First-principles data

Calculations on the etch step (*Si)2(*SiCl)GeCl + HCl(g) → (*Si)2GeCl2 + *SiHCl (HCl breaking the Ge-Si dimer bond; Ge in place of the reacting Si atom) on mono-Cl-terminated Si(100)-(2×1) (one Cl bonded to each dimer atom) (surface area of 1.18 nm² per cell) with ωB97M-V//r2SCAN+rVV10 (remark: not checked against measurements) yield a ΔE_ads before reaction (negative if bound) of -0.17 eV and a reaction energy from the separated reactants to the product of 0.22 eV.
With HSE06-D3(BJ)//r2SCAN+rVV10 with a ωB97M-V cluster correction, we obtain for the reaction O-H* + SiH2(NHtBu)2 → O-SiH(NHtBu)2* + H2 (first ligand exchange) on a-SiO₂ slab with a surface OH concentration of 4.1 per nm² (in-plane supercell area of 1.45 nm²) (remark: not checked against measurements; one patch of a glass that a learned potential made) a ΔE_ads of the pre-reaction complex (negative when bound) of -1.37 eV, a final-state energy with the by-product desorbed, referenced to the isolated reactants of -2.05 eV, an energy of reaction with all products still adsorbed, relative to the isolated reactants of -2.12 eV and an E_des of the gas-phase product of 0.08 eV.